{"formula": "IrCu2Al9", "sg": "P4/mmm", "case": "neutral Cu vacancy, 48-atom cell", "xc": "HISS", "DOS within ~0.4 eV of E_F [states/eV per atom]": 0.261}